Compound; Symmetry; Case; Functional; Lowest zone-centre optic mode frequency (negative when imaginary) [cm-1]
orthorhombic Sc2AgGa3; Pmm2; at 16 GPa; DFT-PBEsol; 87.32